- non-crystalline InGaZnO4, 24 In atoms, defect-free quenched configuration #8: r2SCAN (remark: not checked against measurements; a learned potential made the glass) mean initial-state In 1s binding-energy shift (of the 8 bonded to 5 O, relative to the mean of all) 0.11 eV, mean initial-state In 1s binding-energy shift (of the 15 bonded to 6 O, relative to the mean of all) -0.05 eV